First-principles data

crystal	symmetry	case	functional	remark	CBM effective mass [m_0]
KInCl$_{3}$	R3	-	DFT-PBEsol	-	0.54
In$_{4}$Ga$_{2}$Se$_{5}$S	P3m1	at 2 GPa	rev-vdW-DF2	doubtful: the gap is so narrow that the bands may be inverted	0.06
Cl	Pbca	-	r²SCAN+D3(BJ)	-	1.83
ilmenite-type magnesium metagermanate	-	-1.5% [1$\bar{1}$00] uniaxial strain, lateral dimensions fixed	mBJ	-	0.43
Cs$_{3}$K$_{2}$AgSb$_{2}$	R$\bar{3}$m	-	DFT-HSE06	-	0.19
C$_{4}$H$_{3}$OsO$_{4}$P	Cc	-	rVV10	-	3.56
Ba$_{2}$ZnO$_{3}$	P$\bar{3}$m1	-	DFT-r2SCAN	-	0.37
Mg$_{3}$SnSi$_{2}$O$_{8}$	C2/m	under biaxial strain of +1% in the (100) plane	DFT-PBEsol	-	2.58